## Si(111), with one H on each top Si atom, etch step (*Si)SiH2Cl + H(g) → *Si• + SiH3Cl(g) (H• breaking the last Si-Si back bond), 1.15 nm² cell
HSE06-D3(BJ)//r2SCAN+rVV10 with a CCSD(T) cluster correction results
remark: not checked against measurements
adsorption energy before reaction (negative if bound): 0.00 eV
reaction energy (from the separated reactants to the separated products): -0.88 eV
reaction energy (from the separated reactants to the adsorbed products, before desorption): -1.18 eV
desorption energy of the gaseous product: 0.31 eV

## α-cristobalite SiO2(101) with 4.9 single silanols per nm², etch step (*NH)3SiF + H(g) → (*NH)2SiF• + *NH2 (H• breaking the Si-N back bond, from the N side; NH in place of three of the site's O neighbours), 1.63 nm² cell
rev-vdW-DF2//r2SCAN+rVV10 results
remark: not checked against measurements
adsorption energy before reaction (negative if bound): -0.06 eV
reaction energy (from the separated reactants to the product): 0.08 eV